Relaxed structures from a DFT study of the reaction Ga(CH3)3(g) → Ga(CH3)2* + CH3* (dissociative adsorption) at neighbouring atoms of two dimers in one row (bare Si and bare Si) on otherwise H-covered Si(001)-2×1

They can include metastable forms and reference structures, such as a clean host or a free molecule. Learned potentials proposed many of the starting structures, and made any amorphous part.

A slab (C3GaH55Si112), relaxed in r2SCAN+rVV10 with the first 64 atoms held:
171
Lattice="15.3748 0 0 0 15.3748 0 0 0 27.5" pbc="T T F"
H 1.922 0.789 6
H 5.766 0.789 6
H 9.609 0.789 6
H 13.453 0.789 6
H 1.922 3.055 6
H 5.766 3.055 6
H 9.609 3.055 6
H 13.453 3.055 6
H 1.922 4.633 6
H 5.766 4.633 6
H 9.609 4.633 6
H 13.453 4.633 6
H 1.922 6.899 6
H 5.766 6.899 6
H 9.609 6.899 6
H 13.453 6.899 6
H 1.922 8.476 6
H 5.766 8.476 6
H 9.609 8.476 6
H 13.453 8.476 6
H 1.922 10.742 6
H 5.766 10.742 6
H 9.609 10.742 6
H 13.453 10.742 6
H 1.922 12.32 6
H 5.766 12.32 6
H 9.609 12.32 6
H 13.453 12.32 6
H 1.922 14.586 6
H 5.766 14.586 6
H 9.609 14.586 6
H 13.453 14.586 6
Si 1.922 1.922 6.968
Si 5.766 1.922 6.968
Si 9.609 1.922 6.968
Si 13.453 1.922 6.968
Si 1.922 5.766 6.968
Si 5.766 5.766 6.968
Si 9.609 5.766 6.968
Si 13.453 5.766 6.968
Si 1.922 9.609 6.968
Si 5.766 9.609 6.968
Si 9.609 9.609 6.968
Si 13.453 9.609 6.968
Si 1.922 13.453 6.968
Si 5.766 13.453 6.968
Si 9.609 13.453 6.968
Si 13.453 13.453 6.968
Si 0 1.922 8.327
Si 3.844 1.922 8.327
Si 7.687 1.922 8.327
Si 11.531 1.922 8.327
Si 0 5.766 8.327
Si 3.844 5.766 8.327
Si 7.687 5.766 8.327
Si 11.531 5.766 8.327
Si 0 9.609 8.327
Si 3.844 9.609 8.327
Si 7.687 9.609 8.327
Si 11.531 9.609 8.327
Si 0 13.453 8.327
Si 3.844 13.453 8.327
Si 7.687 13.453 8.327
Si 11.531 13.453 8.327
Si 3.881 0 9.688
Si 7.654 0 9.686
Si 11.568 0.002 9.682
Si 15.346 0 9.685
Si 3.87 3.842 9.679
Si 7.65 3.844 9.682
Si 11.566 3.846 9.684
Si 15.343 3.843 9.682
Si 3.876 7.689 9.682
Si 7.656 7.689 9.684
Si 11.574 7.687 9.678
Si 15.346 7.687 9.681
Si 3.87 11.533 9.682
Si 7.649 11.529 9.689
Si 11.556 11.525 9.695
Si 15.342 11.532 9.684
Si 9.619 7.692 10.948
Si 1.92 3.84 10.96
Si 9.605 3.831 10.954
Si 1.923 7.688 10.959
Si 1.92 11.534 10.961
Si 9.595 11.53 10.979
Si 1.926 15.37 10.961
Si 9.613 15.37 10.951
Si 13.456 0 11.123
Si 5.757 3.833 11.117
Si 13.457 3.84 11.123
Si 5.765 7.698 11.123
Si 13.459 7.69 11.122
Si 5.754 11.548 11.124
Si 13.455 11.538 11.125
Si 5.768 15.369 11.136
Si 1.924 1.918 12.276
Si 9.611 1.915 12.274
Si 1.921 5.764 12.271
Si 9.633 5.772 12.259
Si 1.924 9.609 12.274
Si 9.634 9.584 12.306
Si 1.93 13.452 12.284
Si 9.604 13.46 12.281
Si 5.764 1.922 12.531
Si 13.457 1.92 12.526
Si 5.732 5.764 12.5
Si 13.47 5.765 12.516
Si 5.741 9.625 12.518
Si 13.469 9.614 12.52
Si 13.452 13.458 12.528
Si 5.779 13.453 12.551
Si 7.76 5.733 13.726
Si 0.112 1.917 13.769
Si 3.734 1.915 13.773
Si 7.799 1.922 13.767
Si 11.426 1.917 13.764
Si 0.114 5.763 13.769
Si 3.725 5.763 13.774
Si 11.444 5.762 13.759
Si 0.114 9.61 13.766
Si 3.725 9.613 13.78
Si 11.461 9.652 13.783
Si 7.749 9.765 13.779
Si 3.74 13.446 13.786
Si 7.816 13.428 13.787
Si 0.108 13.454 13.766
Si 11.422 13.452 13.763
Si 8.502 7.757 14.581
Si 10.811 -0.001 14.986
Si 0.717 3.84 14.988
Si 3.126 3.838 14.99
Si 8.425 3.848 14.984
Si 10.83 3.846 14.982
Si 0.717 7.687 14.985
Si 3.125 7.686 14.995
Si 10.865 7.706 14.955
Si 0.709 11.532 14.987
Si 3.114 11.527 15.006
Si 10.791 11.552 15.002
Si 0.72 15.372 14.991
Si 3.129 15.37 15.001
Si 8.402 15.373 14.991
Si 8.38 11.578 15.15
H 5.687 9.418 16.275
H 0.176 0 16.381
H 3.662 0.006 16.394
H 7.881 0.026 16.387
H 11.356 0.006 16.376
H 0.179 3.844 16.38
H 3.662 3.845 16.383
H 7.874 3.886 16.37
H 11.357 3.858 16.378
H 0.177 7.685 16.377
H 3.649 7.675 16.39
H 11.202 7.67 16.407
H 0.163 11.527 16.375
H 3.623 11.497 16.404
H 11.405 11.55 16.363
H 5.615 13.04 16.486
H 7.145 8.654 16.941
C 6.38 9.424 17.123
Ga 7.245 11.202 17.405
C 6.052 12.804 17.46
H 6.615 13.677 17.796
H 5.818 9.105 18.006
H 5.229 12.636 18.16
H 9.471 10.337 18.434
H 9.363 12.092 18.623
C 8.79 11.163 18.655
H 8.427 11.028 19.678

A slab (C3GaH55Si112), relaxed in r2SCAN+rVV10 with the first 64 atoms held:
171
Lattice="15.3748 0 0 0 15.3748 0 0 0 27.5" pbc="T T F"
H 1.922 0.789 6
H 5.766 0.789 6
H 9.609 0.789 6
H 13.453 0.789 6
H 1.922 3.055 6
H 5.766 3.055 6
H 9.609 3.055 6
H 13.453 3.055 6
H 1.922 4.633 6
H 5.766 4.633 6
H 9.609 4.633 6
H 13.453 4.633 6
H 1.922 6.899 6
H 5.766 6.899 6
H 9.609 6.899 6
H 13.453 6.899 6
H 1.922 8.476 6
H 5.766 8.476 6
H 9.609 8.476 6
H 13.453 8.476 6
H 1.922 10.742 6
H 5.766 10.742 6
H 9.609 10.742 6
H 13.453 10.742 6
H 1.922 12.32 6
H 5.766 12.32 6
H 9.609 12.32 6
H 13.453 12.32 6
H 1.922 14.586 6
H 5.766 14.586 6
H 9.609 14.586 6
H 13.453 14.586 6
Si 1.922 1.922 6.968
Si 5.766 1.922 6.968
Si 9.609 1.922 6.968
Si 13.453 1.922 6.968
Si 1.922 5.766 6.968
Si 5.766 5.766 6.968
Si 9.609 5.766 6.968
Si 13.453 5.766 6.968
Si 1.922 9.609 6.968
Si 5.766 9.609 6.968
Si 9.609 9.609 6.968
Si 13.453 9.609 6.968
Si 1.922 13.453 6.968
Si 5.766 13.453 6.968
Si 9.609 13.453 6.968
Si 13.453 13.453 6.968
Si 0 1.922 8.327
Si 3.844 1.922 8.327
Si 7.687 1.922 8.327
Si 11.531 1.922 8.327
Si 0 5.766 8.327
Si 3.844 5.766 8.327
Si 7.687 5.766 8.327
Si 11.531 5.766 8.327
Si 0 9.609 8.327
Si 3.844 9.609 8.327
Si 7.687 9.609 8.327
Si 11.531 9.609 8.327
Si 0 13.453 8.327
Si 3.844 13.453 8.327
Si 7.687 13.453 8.327
Si 11.531 13.453 8.327
Si 3.879 -0.001 9.686
Si 7.653 0 9.685
Si 11.559 0 9.684
Si 15.341 0.001 9.681
Si 3.877 3.844 9.684
Si 7.654 3.844 9.684
Si 11.562 3.844 9.685
Si 15.342 3.844 9.684
Si 3.88 7.688 9.685
Si 7.655 7.687 9.684
Si 11.565 7.686 9.681
Si 15.345 7.687 9.683
Si 3.878 11.531 9.685
Si 7.654 11.531 9.685
Si 11.562 11.532 9.684
Si 15.342 11.531 9.683
Si 1.921 0.003 10.954
Si 1.922 3.845 10.958
Si 9.608 3.844 10.96
Si 1.925 7.688 10.957
Si 9.612 7.684 10.954
Si 1.922 11.532 10.958
Si 9.607 11.53 10.96
Si 9.604 15.371 10.962
Si 13.451 0.004 11.12
Si 5.765 3.844 11.126
Si 13.452 3.844 11.125
Si 5.768 7.691 11.131
Si 13.455 7.684 11.12
Si 5.766 11.531 11.129
Si 13.452 11.531 11.122
Si 5.768 15.371 11.132
Si 1.921 1.923 12.273
Si 9.607 1.92 12.275
Si 1.923 5.767 12.274
Si 9.61 5.767 12.275
Si 1.926 9.61 12.275
Si 9.615 9.604 12.268
Si 9.597 13.449 12.282
Si 1.917 13.457 12.269
Si 5.765 1.922 12.528
Si 13.451 1.922 12.526
Si 5.768 5.766 12.528
Si 13.453 5.766 12.526
Si 5.775 9.614 12.537
Si 13.453 9.604 12.517
Si 5.769 13.447 12.539
Si 13.448 13.458 12.516
Si 0.107 1.923 13.766
Si 3.733 1.923 13.767
Si 7.795 1.922 13.77
Si 11.42 1.921 13.768
Si 0.11 5.767 13.767
Si 3.737 5.767 13.768
Si 7.798 5.778 13.77
Si 11.424 5.767 13.767
Si 0.105 9.606 13.758
Si 3.737 9.616 13.773
Si 7.816 9.616 13.768
Si 11.428 9.605 13.757
Si 7.797 13.431 13.794
Si 0.1 13.459 13.757
Si 3.728 13.456 13.763
Si 11.421 13.455 13.756
Si 0.713 0 14.984
Si 3.121 0.001 14.985
Si 0.716 3.845 14.985
Si 3.124 3.845 14.986
Si 8.406 3.848 14.983
Si 10.814 3.845 14.985
Si 0.716 7.69 14.986
Si 3.125 7.69 14.987
Si 8.395 7.695 15.01
Si 10.807 7.689 14.978
Si 0.694 11.534 14.971
Si 3.096 11.54 14.975
Si 10.818 11.53 14.963
Si 8.403 15.372 14.988
Si 10.813 15.371 14.985
Si 8.411 11.519 15.052
H 11.393 11.537 16.343
H 3.656 -0.001 16.38
H 7.877 0.003 16.388
H 0.182 3.844 16.38
H 3.658 3.843 16.381
H 7.876 3.842 16.38
H 11.346 3.845 16.381
H 0.182 7.691 16.38
H 3.66 7.689 16.383
H 11.341 7.693 16.375
H 0.164 11.533 16.367
H 3.585 11.561 16.382
H 0.177 15.373 16.378
H 11.349 15.369 16.379
C 7.728 7.702 16.78
H 6.654 7.896 16.798
H 7.908 6.738 17.263
H 5.369 10.284 17.251
Ga 7.786 11.124 17.345
H 8.235 8.46 17.386
C 5.931 10.925 17.933
H 5.431 11.896 17.942
H 10.082 10.328 18.2
C 9.256 10.899 18.626
H 5.888 10.502 18.937
H 9.654 11.884 18.886
H 8.914 10.415 19.541
